crystal & case & theory & remark & activation barrier from the adsorbed state [eV] & E$_{TS}$ − E(separated reactants) [eV] & E$_{a}$,rev (from adsorbed products) [eV] & overall activation energy, largest rise from any state to a later one, with desorption included [eV] \\
\hline
silanol-terminated SiO$_{2}$(101) in the α-cristobalite structure, α$_{OH}$ = 4.9 OH/nm² (single silanols only) & reaction Fe(CO)5 → Fe(CO)4* + CO (neutral ligand's displacement), surface cell area 1.63 nm² & RPBE//r2SCAN+rVV10 & not checked against measurements & 1.58 & 1.87 & 0.14 & 1.87 \\